DFT results

| Compound | Symmetry | Method | Onsite force constant Φii of the tellurium atom along any direction [eV/Å²] |
|---|---|---|---|
| ZnTe | F-43m | r2SCAN | 7.6 |